Calculated properties

* BaGdB4C4 [P4/mbm]: r2SCAN E_f -0.45 eV/atom
* WTcIr₂ [P4/mmm, No. 123]: r2SCAN crystal density 19.08 g cm⁻³, E_compound − E_competing phases 76 meV/atom, atomization energy per atom 7.42 eV/atom, total DOS at the Fermi energy 0.62 per eV per atom
* TiPt₂ [Immm, No. 71]: r2SCAN bulk modulus 234 GPa
* MgGa2SiP4 [Pmn21]: r2SCAN E_f -0.51 eV/atom
* KYbP₂O₇·2H₂O [P2₁/c, No. 14]: HSE06 calculated electronic band gap 4.78 eV
* monoclinic Li2SnO3 [C2/c]: r2SCAN E_f -2.06 eV/atom
* LaNiGa2 [Cmcm]: r2SCAN mean atomic volume 19.8 Å^3/atom
* CaInN [P4/nmm, No. 129], V_N[0] center, N-rich: r2SCAN defect formation enthalpy ΔHf 0.51 eV
* Ru₃Ge [C2/m, No. 12]: LDA shear modulus G 141 GPa, modulus of elasticity 365 GPa
* Ti₅C₃O₂ [C2/m, No. 12]: r2SCAN E_f -1.74 eV/atom
* Li₄HgTeO₆ [C2, No. 5]: r2SCAN mean atomic volume 10.4 Å^3/atom
* CsNi₂Si₂ [I4/mmm, No. 139]: r2SCAN total magnetic moment per atom 0.00 μB per atom
* Sr₁₂PbBi₅PtSc₅O₃₆ [P1, No. 1]: r2SCANh total magnetic moment per atom 0.00 μB per atom
* ordered LiBa₁.₅Ca₀.₅SiN₃ [Cc, No. 9]: r2SCAN E_f -1.08 eV/atom
* L21 Ru₂VGa: r2SCAN crystal density 10.06 g cm⁻³, E_compound − E_competing phases -145 meV/atom, atomization energy per atom 5.58 eV/atom, total DOS at the Fermi energy 0.13 per eV per atom
* B₃As₂O₆F₃ [R3̄c, No. 167]: HSE06 E_f -2.14 eV/atom
* Ba₂FeTaO₆ [P4/mmm, No. 123]: r2SCAN+U maximum local magnetic moment 3.93 Bohr magnetons, spontaneous magnetization 0.00 T, energy by which FM order is favored over the best competing order -197 meV per magnetic atom
* InSn4Sb [R3m], (0001) surface: r2SCAN specific surface energy 0.23 J m⁻²
* YScS3 [R3c]: r2SCAN total magnetic moment per atom 0.00 μB per atom
* Cu2V2O7 [C2]: r2SCAN+U+rVV10 E_f -1.76 eV/atom
* BiAsS3 [Pnma]: r2SCAN+rVV10 calculated electronic band gap 0.89 eV
* Sr4NiPd3B4N4 [P-42m]: r2SCAN total magnetic moment per atom 0.00 μB per atom
* K₂SbH [I4mm, No. 107]: the study of doping limits (r2SCAN+rVV10, against HSE06's band edges) p-type pinning level E_pin − E_VBM 0.80 eV, n-type doping limit (E_CBM − EF) 0.29 eV, minimum of the electron and hole doping limits 0.29 eV
* CoPd₂As₆ [Pbca, No. 61]: r2SCAN bulk modulus 127 GPa